Computed values

When an H atom (of a hydroxyl; nearest O at 0.990 and 1.58 Å; its O has Zn at 1.96 Å (which has 4 O), In at 2.12 Å (6 O)) at interstitial H (charge -1; as a hydroxyl; nearest metals In at 2.5 Å, Zn at 2.5 Å, In at 2.6 Å, In at 2.7 Å and In at 3.0 Å) in non-crystalline In-Zn oxide of metal composition In:Zn = 2:1 is calculated with r²SCAN (remark: such values missed their lab check, which had only other elements; a learned potential made the glass; it may ionize in a larger cell; metals trap two of the electrons, and in HSE06 such forms are almost never as stable as charge +1), the C_Q(²H) is 0.209 MHz and the EFG asymmetry parameter η is 0.05.

We ran HSE06 on r2SCAN geometries on an H atom (neighbours Ga at 1.56 Å (which has 4 O); nearest O at 2.62 and 2.63 Å; H at 2.29 Å) at an O vacancy holding two H (charge 0; as two H on metals; the missing O was bonded to 3 Ga; nearest metals Ga at 1.9 Å, Ga at 2.3 Å, Ga at 2.4 Å, Ga at 2.9 Å and Ga at 3.0 Å) in non-crystalline In-Ga oxide of metal composition In:Ga = 1:2 (remark: such values missed their lab check, which had only other elements; a learned potential made the glass) and found that its C_Q(²H) is 0.078 MHz and its EFG asymmetry parameter η is 0.09.

We ran HSE06 on r2SCAN geometries on an H atom (neighbours Zn at 1.66 Å (which has 3 O), Zn at 1.82 Å (3 O), Zn at 2.21 Å (3 O); nearest O at 2.81 and 2.91 Å) at an O vacancy holding one H (charge +1; as H on metal; the missing O was bonded to 4 Zn; nearest metals Zn at 1.8 Å, Zn at 1.8 Å, Zn at 2.0 Å, Zn at 2.4 Å and Zn at 3.1 Å) in non-crystalline In-Zn oxide of metal composition In:Zn = 1:2 (remark: such values missed their lab check, which had only other elements; a learned potential made the glass) and found that its C_Q(²H) is 0.055 MHz and its EFG asymmetry parameter η is 0.42.

When an H atom (neighbours Zn at 1.68 Å (which has 3 O), In at 1.91 Å (5 O); nearest O at 2.66 and 2.75 Å) at an O vacancy holding two H (charge 0; as two H on metals; the missing O was bonded to 2 In and 2 Zn; nearest metals Zn at 1.8 Å, In at 2.2 Å, In at 2.4 Å, Zn at 2.6 Å and Ga at 3.3 Å) in amorphous InGaZnO_x (In/Ga/Zn molar ratio 1/1/2) is calculated with HSE06 on r2SCAN geometries (remark: such values missed their lab check, which had only other elements; a learned potential made the glass), the C_Q(²H) is 0.055 MHz and the EFG asymmetry parameter η is 0.52.

When an H atom (neighbours Ga at 1.56 Å (which has 3 O); nearest O at 2.62 and 2.65 Å) at an O vacancy holding one H (charge -1; as H on metal; the missing O was bonded to 1 In, 2 Ga and 1 Zn; nearest metals Ga at 1.5 Å, Zn at 1.7 Å, In at 2.4 Å, Ga at 2.5 Å and Ga at 2.9 Å) in amorphous InGaZnO4 is calculated with r²SCAN (remark: such values missed their lab check, which had only other elements; a learned potential made the glass; it may ionize in a larger cell; metals trap two of the electrons, and in HSE06 such forms are almost never as stable as charge +1), the C_Q(²H) is 0.076 MHz and the EFG asymmetry parameter η is 0.04.

We ran r²SCAN on an H atom (of a hydroxyl; nearest O at 0.976 and 2.20 Å; its O has In at 2.16 Å (which has 5 O), In at 2.36 Å (6 O)) at interstitial H (charge +1; as a hydroxyl; nearest metals In at 2.6 Å, In at 2.6 Å, In at 3.0 Å, In at 3.4 Å and In at 3.4 Å) in non-crystalline In-Ga oxide of metal composition In:Ga = 1:1 (remark: such values missed their lab check, which had only other elements; a learned potential made the glass) and found that its C_Q(²H) is 0.271 MHz and its EFG asymmetry parameter η is 0.06.

When an H atom (of a hydroxyl; nearest O at 0.974 and 1.99 Å; its O has Ga at 2.00 Å (which has 5 O), Zn at 2.04 Å (4 O), In at 2.35 Å (6 O)) at interstitial H (charge +1; as a hydroxyl; nearest metals Ga at 2.4 Å, In at 2.5 Å, Zn at 2.6 Å, Zn at 2.7 Å and In at 3.2 Å) in amorphous InGaZnO_x (In/Ga/Zn molar ratio 2/1/3) is calculated with HSE06 on r2SCAN geometries (remark: such values missed their lab check, which had only other elements; a learned potential made the glass; includes a lasting rearrangement of the glass), the C_Q(²H) is 0.274 MHz and the EFG asymmetry parameter η is 0.04.

When an H atom (neighbours Zn at 1.62 Å (which has 3 O), Zn at 1.72 Å (3 O); nearest O at 2.51 and 2.53 Å) at an O vacancy holding one H (charge -1; as H on metal; the missing O was bonded to 2 In and 2 Zn; nearest metals In at 1.7 Å, In at 2.0 Å, Zn at 2.3 Å, Zn at 2.9 Å and Ga at 3.6 Å) in amorphous InGaZnO_x (In/Ga/Zn molar ratio 5/1/3) is calculated with r²SCAN (remark: such values missed their lab check, which had only other elements; a learned potential made the glass; it may ionize in a larger cell; metals trap two of the electrons, and in HSE06 such forms are almost never as stable as charge +1), the C_Q(²H) is 0.057 MHz and the EFG asymmetry parameter η is 0.52.

We ran HSE06 on r2SCAN geometries on an H atom (of a hydroxyl; nearest O at 1.043 and 1.41 Å; its O has Ga at 1.83 Å (which has 4 O), In at 2.15 Å (6 O)) at interstitial H (charge -1; as a hydroxyl; nearest metals Ga at 2.4 Å, Ga at 2.5 Å, In at 2.6 Å, Ga at 2.8 Å and In at 3.2 Å) in amorphous InGaZnO_x (In/Ga/Zn molar ratio 2/3/1) (remark: such values missed their lab check, which had only other elements; a learned potential made the glass; the structure isn't a minimum in HSE06; metals trap two of the electrons, and in HSE06 such forms are almost never as stable as charge +1) and found that its C_Q(²H) is 0.114 MHz and its EFG asymmetry parameter η is 0.25.

When an H atom (of a hydroxyl; nearest O at 0.965 and 2.69 Å; its O has Zn at 2.05 Å (which has 4 O), Zn at 2.13 Å (4 O), Zn at 2.47 Å (5 O)) at interstitial H (charge -1; as a hydroxyl; nearest metals Zn at 2.4 Å, Zn at 2.6 Å, Zn at 2.7 Å, Zn at 2.7 Å and Zn at 2.7 Å) in non-crystalline Ga-Zn oxide of metal composition Ga:Zn = 1:5 is calculated with r²SCAN (remark: such values missed their lab check, which had only other elements; a learned potential made the glass; metals trap two of the electrons, and in HSE06 such forms are almost never as stable as charge +1; includes a lasting rearrangement of the glass), the C_Q(²H) is 0.308 MHz and the EFG asymmetry parameter η is 0.02.

When an H atom (neighbours Ga at 1.73 Å (which has 4 O), In at 2.04 Å (5 O); nearest O at 2.60 and 2.83 Å) at an O vacancy holding two H (charge +2; as one H on metal and a hydroxyl; the missing O was bonded to 1 In, 1 Ga and 1 Zn; nearest metals Ga at 2.0 Å, In at 2.2 Å, Zn at 2.2 Å, Ga at 3.2 Å and Ga at 3.8 Å) in amorphous InGaZnO_x (In/Ga/Zn molar ratio 1/4/1) is calculated with LAK on r2SCAN geometries (remark: such values missed their lab check, which had only other elements; a learned potential made the glass), the C_Q(²H) is 0.056 MHz and the EFG asymmetry parameter η is 0.24.

When an H atom (neighbours In at 1.95 Å (which has 5 O), In at 1.98 Å (5 O), In at 2.18 Å (5 O); nearest O at 2.74 and 2.74 Å) at an O vacancy holding one H (charge +1; as H on metal; the missing O was bonded to 3 In; nearest metals In at 1.9 Å, In at 2.0 Å, In at 2.1 Å, In at 3.6 Å and In at 3.7 Å) in amorphous In-Zn oxide (In:Zn = 5:1) is calculated with HSE06 on r2SCAN geometries (remark: such values missed their lab check, which had only other elements; a learned potential made the glass), the C_Q(²H) is 0.042 MHz and the EFG asymmetry parameter η is 0.89.

We ran LAK on r2SCAN geometries on an H atom (neighbours In at 1.85 Å (which has 4 O), In at 2.00 Å (5 O); nearest O at 2.48 and 2.65 Å) at an O vacancy holding two H (charge 0; as two H on metals; the missing O was bonded to 1 In, 1 Ga and 1 Zn; nearest metals Ga at 1.7 Å, Zn at 2.1 Å, In at 2.2 Å, Zn at 3.4 Å and Ga at 3.5 Å) in amorphous InGaZnO_x (In/Ga/Zn molar ratio 2/1/2) (remark: such values missed their lab check, which had only other elements; a learned potential made the glass) and found that its C_Q(²H) is 0.063 MHz and its EFG asymmetry parameter η is 0.15.

We ran LAK on r2SCAN geometries on an H atom (neighbours Ga at 1.62 Å (which has 3 O), Ga at 1.92 Å (4 O); nearest O at 2.38 and 2.64 Å) at an O vacancy holding one H (charge +1; as H on metal; the missing O was bonded to 3 Ga; nearest metals Ga at 1.9 Å, Ga at 2.0 Å, Ga at 2.4 Å, Ga at 2.8 Å and Ga at 3.6 Å) in amorphous Ga₂O₃ (remark: such values missed their lab check, which had only other elements; a learned potential made the glass) and found that its C_Q(²H) is 0.074 MHz and its EFG asymmetry parameter η is 0.24.

We ran LAK on r2SCAN geometries on an H atom (neighbours Zn at 1.69 Å (which has 2 O), Zn at 1.79 Å (3 O); nearest O at 2.52 and 2.61 Å) at an O vacancy with one H 2.9 Å away (charge -1; as H on metal; the missing O was bonded to 1 Ga and 3 Zn; the metals nearest to the vacant site are Zn at 1.7 Å, Ga at 1.7 Å, Zn at 1.7 Å, Zn at 2.6 Å and Zn at 2.9 Å) in amorphous In-Ga-Zn oxide (In:Ga:Zn = 1:3:6) (remark: such values missed their lab check, which had only other elements; a learned potential made the glass; metals trap two of the electrons, and in HSE06 such forms are almost never as stable as charge +1) and found that its C_Q(²H) is -0.038 MHz and its EFG asymmetry parameter η is 0.80.

When an H atom (neighbours In at 1.89 Å (which has 5 O), In at 2.12 Å (5 O), In at 2.44 Å (5 O); nearest O at 2.75 and 2.76 Å) at an O vacancy holding one H (charge +1; as H on metal; the missing O was bonded to 4 In; nearest metals In at 2.0 Å, In at 2.2 Å, In at 2.3 Å, In at 2.6 Å and In at 3.6 Å) in non-crystalline In-Ga oxide of metal composition In:Ga = 2:1 is calculated with LAK on r2SCAN geometries (remark: such values missed their lab check, which had only other elements; a learned potential made the glass), the C_Q(²H) is 0.045 MHz and the EFG asymmetry parameter η is 0.37.

We ran HSE06 on r2SCAN geometries on an H atom (of a hydroxyl; nearest O at 0.987 and 1.90 Å; its O has Zn at 2.08 Å (which has 4 O), Zn at 2.08 Å (4 O), In at 2.17 Å (6 O)) at interstitial H (charge +1; as a hydroxyl; nearest metals Zn at 2.5 Å, Zn at 2.5 Å, In at 2.6 Å, In at 2.7 Å and In at 2.8 Å) in amorphous InGaZnO_x (In/Ga/Zn molar ratio 1/3/2) (remark: such values missed their lab check, which had only other elements; a learned potential made the glass) and found that its C_Q(²H) is 0.230 MHz and its EFG asymmetry parameter η is 0.02.

We ran HSE06 on r2SCAN geometries on an H atom (of a hydroxyl; nearest O at 0.983 and 1.89 Å; its O has In at 2.16 Å (which has 6 O), In at 2.32 Å (6 O), In at 2.48 Å (6 O)) at interstitial H (charge -1; as a hydroxyl; nearest metals In at 2.5 Å, In at 2.5 Å, Zn at 2.5 Å, In at 2.8 Å and In at 3.0 Å) in amorphous InGaZnO_x (In/Ga/Zn molar ratio 4/1/1) (remark: such values missed their lab check, which had only other elements; a learned potential made the glass; metals trap two of the electrons, and in HSE06 such forms are almost never as stable as charge +1; includes a lasting rearrangement of the glass) and found that its C_Q(²H) is 0.241 MHz and its EFG asymmetry parameter η is 0.06.

When an H atom (neighbours Ga at 1.61 Å (which has 3 O), Zn at 1.95 Å (3 O); nearest O at 2.84 and 2.88 Å) at an O vacancy holding two H (charge +2; as one H on metal and a hydroxyl; the missing O was bonded to 2 Ga and 1 Zn; nearest metals Ga at 1.8 Å, Zn at 2.2 Å, Ga at 2.9 Å, Zn at 3.1 Å and Ga at 3.2 Å) in non-crystalline Ga-Zn oxide of metal composition Ga:Zn = 1:1 is calculated with r²SCAN (remark: such values missed their lab check, which had only other elements; a learned potential made the glass), the C_Q(²H) is 0.074 MHz and the EFG asymmetry parameter η is 0.13.

We ran r²SCAN on an H atom (neighbours Ga at 1.55 Å (which has 4 O); nearest O at 2.37 and 2.39 Å) at interstitial H (charge -1; as H on metal; nearest metals Ga at 1.5 Å, Ga at 2.4 Å, Ga at 2.6 Å, Ga at 3.0 Å and Ga at 3.1 Å) in non-crystalline Ga-Zn oxide of metal composition Ga:Zn = 5:1 (remark: such values missed their lab check, which had only other elements; a learned potential made the glass; usually not the lowest form at this charge) and found that its C_Q(²H) is 0.080 MHz and its EFG asymmetry parameter η is 0.02.

We ran r²SCAN on an H atom (of a hydroxyl; nearest O at 0.991 and 1.64 Å; its O has Ga at 1.88 Å (which has 5 O), In at 2.16 Å (6 O), In at 2.63 Å (6 O)) at interstitial H (charge -1; as a hydroxyl; nearest metals Ga at 2.3 Å, Ga at 2.4 Å, In at 2.8 Å, In at 3.0 Å and In at 3.1 Å) in non-crystalline In-Ga oxide of metal composition In:Ga = 3:1 (remark: such values missed their lab check, which had only other elements; a learned potential made the glass; it may ionize in a larger cell; metals trap two of the electrons, and in HSE06 such forms are almost never as stable as charge +1) and found that its C_Q(²H) is 0.208 MHz and its EFG asymmetry parameter η is 0.09.

We ran r²SCAN on an H atom (neighbours In at 1.95 Å (which has 4 O), In at 2.02 Å (4 O); nearest O at 2.72 and 2.80 Å) at an O vacancy holding one H (charge +1; as H on metal; the missing O was bonded to 4 In; nearest metals In at 2.1 Å, In at 2.1 Å, In at 2.5 Å, In at 2.9 Å and Zn at 3.7 Å) in amorphous In-Ga-Zn oxide (In:Ga:Zn = 10:1:1) (remark: such values missed their lab check, which had only other elements; a learned potential made the glass) and found that its C_Q(²H) is 0.040 MHz and its EFG asymmetry parameter η is 0.54.

We ran LAK on r2SCAN geometries on an H atom (of a hydroxyl; nearest O at 1.025 and 1.52 Å; its O has Ga at 1.92 Å (which has 4 O), Zn at 2.01 Å (4 O), Zn at 2.28 Å (5 O)) at interstitial H (charge +1; as a hydroxyl; nearest metals Ga at 2.2 Å, Ga at 2.4 Å, Zn at 2.5 Å, Zn at 2.7 Å and Zn at 2.9 Å) in non-crystalline Ga-Zn oxide of metal composition Ga:Zn = 1:2 (remark: such values missed their lab check, which had only other elements; a learned potential made the glass) and found that its C_Q(²H) is 0.139 MHz and its EFG asymmetry parameter η is 0.19.

When an H atom (neighbours Zn at 1.56 Å (which has 3 O), In at 2.03 Å (5 O); nearest O at 2.35 and 2.60 Å) at interstitial H (charge -1; as H on metal; nearest metals Zn at 1.6 Å, In at 2.0 Å, Zn at 2.4 Å, Zn at 2.6 Å and Zn at 3.2 Å) in amorphous InGaZnO_x (In/Ga/Zn molar ratio 5/1/6) is calculated with HSE06 on r2SCAN geometries (remark: such values missed their lab check, which had only other elements; a learned potential made the glass; usually not the lowest form at this charge; includes a lasting rearrangement of the glass), the C_Q(²H) is 0.062 MHz and the EFG asymmetry parameter η is 0.47.